DFT results

When gaseous RuF5 is calculated with PBE0-D3(BJ), the shortest Ru-F distance (centre to ligand) is 1.783 Å, the longest Ru-F distance (centre to ligand) is 1.827 Å, the intrinsic atomic orbital charge on the central Ru is 2.14 e and the Bader charge on the central Ru is 2.51 e.